trigonal TlNiAlF6 [#149] / HSE06 / a-axis lattice constant: 5.160 angstrom / cell parameter along the c axis: 6.162 angstrom / mass per unit volume: 4.723 g cm⁻³ / mean nearest-neighbor separation: 1.955 angstrom / d_min(F–first shell): 1.821 angstrom / longest F bond length in the first coordination shell: 2.019 angstrom
Pd10InHgSe2 [I4/mmm], -2% biaxial strain in the (001) plane / r2SCAN / a-axis lattice constant: 5.615 angstrom / cell parameter along the c axis: 14.56 angstrom / mass per unit volume: 11.12 g cm⁻³ / mean nearest-neighbor separation: 2.618 angstrom / d_min(Pd–first shell): 2.542 angstrom / longest Pd bond length in the first coordination shell: 3.175 angstrom
orthorhombic stannous oxide [#31], -0.5% isotropic strain within the (100) plane / r2SCAN+D3(BJ) / a-axis lattice constant: 3.309 angstrom / mass per unit volume: 5.879 g cm⁻³ / mean nearest-neighbor separation: 2.121 angstrom / d_min(O–first shell): 2.121 angstrom / longest O bond length in the first coordination shell: 2.132 angstrom [observed: unstrained SnO (cubic or tetragonal): density = 6.446 g/cm³]
Rb2AsSnH [P21/m] / r2SCAN / a-axis lattice constant: 6.987 angstrom / unit cell dimension b: 4.197 angstrom / cell parameter along the c axis: 11.09 angstrom / mass per unit volume: 3.813 g cm⁻³ / mean nearest-neighbor separation: 2.420 angstrom / conventional unit cell angle β: 101.9 °
Ir2NiCu2Al5 [Cm] / r2SCAN / a-axis lattice constant: 11.96 angstrom / unit cell dimension b: 4.141 angstrom / cell parameter along the c axis: 6.881 angstrom / mass per unit volume: 8.222 g cm⁻³ / mean nearest-neighbor separation: 2.453 angstrom / conventional unit cell angle β: 123.3 °
trigonal AgCu8 [#162], uniaxial strain ε = +0.5% along [1-100] / r2SCAN / a-axis lattice constant: 4.496 angstrom / cell parameter along the c axis: 6.290 angstrom / mass per unit volume: 9.329 g cm⁻³ / mean nearest-neighbor separation: 2.516 angstrom / d_min(Ag–first shell): 2.588 angstrom / longest Ag bond length in the first coordination shell: 2.623 angstrom
tetragonal MgSnSe2 [#129] / r2SCAN / a-axis lattice constant: 4.129 angstrom / cell parameter along the c axis: 22.93 angstrom / mass per unit volume: 5.113 g cm⁻³ / mean nearest-neighbor separation: 2.726 angstrom
monoclinic CdI3 [#5], +0.8% isotropic strain within the (100) plane / r2SCAN / a-axis lattice constant: 13.12 angstrom / unit cell dimension b: 6.986 angstrom / cell parameter along the c axis: 9.388 angstrom / mass per unit volume: 4.431 g cm⁻³ / mean nearest-neighbor separation: 2.837 angstrom / d_min(I–first shell): 2.819 angstrom